When the etch step (*Si)2(*SiF)Si• + CH2F2(g) → (*Si)2(*SiF)SiF + CH2F(g) (the dangling bond taking F from CH2F2) on Si(100)(2×1) with two F atoms per dimer (one on each Si) (cell area 1.18 nm²) is calculated with r²SCAN+rVV10, the Si-F distance at the transition state (a bond that the reaction forms) is 1.90 Å, the fluorine–carbon separation in the transition state for the bond that breaks is 1.69 Å and the lower limit of the transition-state imaginary vibrational frequency is 668 cm⁻¹.

We ran r²SCAN+rVV10 on the etch step (*O)3Si(CH3) + HF(g) + HF(g) → (*O)3SiF + CH4(g) + HF(g) (HF replacing CH3, with a second HF as the proton's relay) on amorphous SiO2 slab with 4.1 Si-bound CH3 groups per nm² of surface (initial d(Si-O) = 1.62, 1.64, 1.67 Å and d(Si-C) = 1.85 Å at the reacting Si, 1.85 Å bond broken, cell area 1.45 nm²) (remark: one patch of a glass that a learned potential made; one site of one small amorphous model) and found that its Si-F distance at the transition state (a bond that the reaction forms) is 1.94 Å, its F-H distance at the transition state (a bond that the reaction forms) is 1.14 Å, its C-H distance at the transition state (a bond that the reaction forms) is 1.32 Å, its F-H distance at the transition state (a bond that the reaction breaks, shorter of two) is 1.15 Å, its F-H distance at the transition state (a bond that the reaction breaks, longer of two) is 1.23 Å and its silicon–carbon separation in the transition state for the bond that breaks is 2.08 Å.

When the etch step (*N)2SiF2 + CH3F(g) → (*N)SiF3 + *N(CH3) (CH3F breaking the Si-N back bond; once the site has reacted with 1 HF) on amorphous Si3N4 surface with 4.3 F/nm² and 4.3 NH/nm² (attack on the 1.72 Å bond of the Si with pre-reaction bonds to F (1.58, 1.58 Å) and N (1.72, 1.74 Å), in a cell of 1.16 nm²) is calculated with r²SCAN+rVV10 (remark: one patch of a glass that a learned potential made; one site of one small amorphous model; the surface is metastable, as it has a lower form), the Si-F distance at the transition state (a bond that the reaction forms) is 1.78 Å, the N-C distance at the transition state (a bond that the reaction forms) is 2.33 Å, the fluorine–carbon separation in the transition state for the bond that breaks is 1.99 Å, the silicon–nitrogen separation in the transition state for the bond that breaks is 1.82 Å and the lower limit of the transition-state imaginary vibrational frequency is 498 cm⁻¹.

When the etch step (*Ge)(*GeH)(*Si)SiH + HF(g) → (*Ge)(*Si)SiHF + *GeH2 (HF breaking the Si-Ge dimer bond) on 2×1-reconstructed Si0.5Ge0.5(100) surface, one H per dimer atom (initial bond lengths at one Si site: Si–H 1.49 Å, Si–Si 2.36 Å, Si–Ge 2.40 and 2.45 Å, cell area 1.22 nm²) is calculated with r²SCAN+rVV10 (remark: one random arrangement of the alloy), the Si-F separation at the saddle point (bond formed in the reaction) is 2.09 Å, the Ge-H separation at the saddle point (bond formed in the reaction) is 2.05 Å, the interatomic F-H distance in the activated complex (bond cleaved by the reaction) is 1.01 Å, the interatomic Si-Ge distance in the activated complex (bond cleaved by the reaction) is 3.08 Å and the lower limit of the imaginary vibrational frequency at the transition state is 298 cm⁻¹.